{"compound": "ordered Zn₀.₅Hg₀.₅Se", "space_group": "No. 11", "method": "rev-vdW-DF2", "atomic volume [Å3/atom]": 26.2}
{"compound": "Nb₃Co₄Ge₄", "space_group": "No. 71", "method": "GGA-PBEsol", "near-Fermi-level density of states (DOS, window half-width ≈ 0.4 eV) [states/eV per atom]": 0.695, "shear modulus (VRH average) [GPa]": 97.63, "aggregate Young's modulus Y (VRH) [GPa]": 253.9, "Voigt-Reuss-Hill Poisson ratio ν_VRH": 0.300, "aggregate compressional wave velocity V_P [km/s]": 6.187, "polycrystalline transverse sound velocity [km/s]": 3.304}
{"compound": "Cd3SbI3", "space_group": "Pm", "method": "BLYP", "Debye temperature (elastic) [K]": 102.5}
{"compound": "NiHgF6", "space_group": "R-3", "method": "SevenNet-l3i5+D3(BJ) (machine-learned potential)", "remark": "without LO-TO splitting", "highest optical phonon frequency at Γ [cm-1]": 502}
{"compound": "InTeCl", "space_group": "No. 12", "method": "evGW0@PBEsol", "remark": "doubtful: the cells may differ in a second way, such as a distortion that only some of them made, so their differences needn't come from the stated change", "theoretical E_g (direct) [eV]": 2.558}
{"compound": "MoPt₃", "space_group": "No. 59", "method": "MEAM (force field)", "B_0 [GPa]": 257}
{"compound": "HfCrNb₂C₄", "space_group": "No. 12", "system": "AFM, alternating (001) planes", "method": "r²SCAN", "remark": "doubtful: it includes the strain energy of another functional's geometry", "energy relative to the FM-initialized state [meV per Cr atom]": 72.93}
{"compound": "Cd₂NF", "space_group": "No. 141", "method": "r²SCAN", "near-Fermi-level density of states (DOS, window half-width ≈ 0.2 eV) [states/eV per atom]": 0.091}
{"compound": "orthorhombic SrZrO₃", "space_group": "No. 62", "system": "under uniaxial strain of +2.4% in the [100] direction", "method": "HSE", "theoretical band-gap energy [eV]": 5.29}
{"compound": "SnCo2SeS2", "space_group": "C2/m", "method": "GGA-PBEsol", "ΔH_f [eV/atom]": -0.42}
{"compound": "V₃Hf₄Ga", "space_group": "No. 47", "method": "rVV10", "remark": "doubtful; without LO-TO splitting", "highest optical phonon frequency at Γ [cm-1]": 215}
{"compound": "Rb2AgHoF6", "space_group": "I4/m", "system": "on the lattice of Rb2NaHoF6", "method": "CAM-B3LYP", "total magnetic moment per atom [μB/atom]": 0.40}